Simulation summary

r2SCAN meta-GGA gives Mg2IrTcO6 (P-1) a largest atomic moment of 1.40 μB, a magnetisation of 0.00 T and a lead of parallel spins over the best other order of -178 meV per magnetic atom.